{"formula": "HfGe3O8", "sg": "I4/mmm", "xc": "MACE-MPA-0 (machine-learned potential)", "volume [Å³/atom]": 9.8}
{"formula": "W3MoC4", "sg": "Imm2", "case": "+0.75% uniaxial strain along [100]", "xc": "MACE-MPA-0 (machine-learned potential)", "volume [Å³/atom]": 10.3}